SrBiO2I in I4mm | r²SCAN+rVV10 | theoretical density: 6.72 g/cm3 | cohesive energy per atom: 4.31 eV atom⁻¹
PtGa2WO6 in Cmmm | DFT (r2SCAN) | theoretical density: 9.87 g/cm3 | decomposition energy (negative if stable): 394 meV per atom | cohesive energy per atom: 5.21 eV atom⁻¹
rhombohedral KFe2SbO5 in R3 | r²SCAN+U | theoretical density: 4.22 g/cm3 | decomposition energy (negative if stable): 56 meV per atom
orthorhombic Mn4CoNiGe4 in Pmn21 | DFT (r2SCAN) | theoretical density: 7.27 g/cm3 | decomposition energy (negative if stable): 27 meV per atom | cohesive energy per atom: 3.98 eV atom⁻¹ | D(EF): 0.42 per eV per atom
tetragonal KNbBr6 in I-4 | r²SCAN+rVV10 | theoretical density: 3.79 g/cm3 | decomposition energy (negative if stable): 12 meV per atom | cohesive energy per atom: 3.32 eV atom⁻¹
rhombohedral NaTlFe2O6 in R3 | r²SCAN+U | theoretical density: 6.77 g/cm3 | D(EF): 0.046 per eV per atom
triclinic ordered K0.5Na0.5AgCO3 in P1 | DFT (r2SCAN) | theoretical density: 4.07 g/cm3 | cohesive energy per atom: 4.69 eV atom⁻¹
monoclinic Na2NiPdF6 in P21/c | r²SCAN+U | theoretical density: 4.44 g/cm3 | decomposition energy (negative if stable): 7 meV per atom